DFT results

With r²SCAN, we obtain for defect complex V_O + 2 F near the heterointerface of an amorphous La2O3 film on amorphous SiO2 (1.8 angstroms inside the La2O3 (amorphous) from interface 1) (remark: one site in one model; shallow levels aren't counted; includes a wider rearrangement of the stack) a stable charge state at the VBM of amorphous La2O3 of 2 e and a most stable charge state when EF lies at the CBM of a-La2O3 of 0.00 e.